Simulation summary

Calculations on Ta₅Nb₅Mo₂ intermetallic in C2/m with r²SCAN yield an energy of formation of -0.05 eV/atom.
With r2SCANh, we obtain for Mg₁₆Sn₈Ge₈BiP₃₁ in P1 an energy of formation of -0.39 eV/atom.
Calculations on rubidium lead ruthenium fluoride (Rb₂₄Pb₇RuF₄₈) in P-1 with r²SCAN yield an energy of formation of -2.69 eV/atom.
With r²SCAN, we obtain for SbAsSe₃ in Pnma an energy of formation of -0.19 eV/atom.
With r2SCAN+U, we obtain for wurtzite manganous oxide in P6₃mc an energy of formation of -1.97 eV/atom. In experiments on MnO (Fm-3m), the formation enthalpy is -384.9 kJ/mol (298 K).
With r²SCAN, we obtain for GdCo₄Sn₆ intermetallic in I-42m an energy of formation of -0.12 eV/atom.
Calculations on SrAg2SiSe4 in I222 with HSE yield an energy of formation of -0.87 eV/atom.
With r²SCAN, we obtain for β-cobalt metal (spin-paired calculation) an energy of formation of 0.50 eV/atom. When Co (β, fcc, Fm-3m) is measured, the formation enthalpy is 0.11 kcal/mol, or 0.00477 eV/atom (298 K, relative to hexagonal α-Co).
Calculations on Ca₇Zn₂₄GeO₃₂ in P1 (spin-paired calculation) with B3LYP yield an energy of formation of -1.91 eV/atom.
Calculations on lithium niobium oxide (LiNb₂O₄) in Pnnm with r²SCAN yield an energy of formation of -2.58 eV/atom.
With r²SCAN, we obtain for ThGeSe in I4/mmm an energy of formation of -1.45 eV/atom.
With B3LYP, we obtain for Zn₁₆Ga₈AsO₁₆N₇ in Pm an energy of formation of -1.22 eV/atom.